Computed values

## bare In0.5Ga0.5As(110), surface As atom (bonded to H, 2 Ga and In; 0.6 Å below the adsorbate-free surface's top heavy atom) beside reacted HCl (split into Cl (on In) and H (on As)), coverage 0.69 per nm²
r²SCAN ΔSCF on r²SCAN+rVV10 geometries results
remark: its lab check passed, but had no case like this; the alloy is an ordered stand-in; its calibration, in a metal, may not carry over; other products may be lower
core-level As 3d5/2 binding energy (from the vacuum level of the adsorbate-free surface, calibrated to one measured line): 46.23 eV